Computed values

With HSE06+D3(BJ), we obtain for an O dangling bond (backed by one Si) with added H near the interface of amorphous SiO2 on monolayer MoS2 (0.8 Å into the amorphous SiO2 from interface 2) (remark: one site in one model; a lower structure may be missing; this method missed its lab check) a binding energy (positive if bound) relative to interstitial H 5.1 Å into the amorphous SiO2 (Fermi level at mid-gap of monolayer MoS2) of 3.46 eV and a binding energy (positive if bound) relative to interstitial H 5.1 Å into the amorphous SiO2 (Fermi level at the CBM of monolayer MoS2) of 3.01 eV.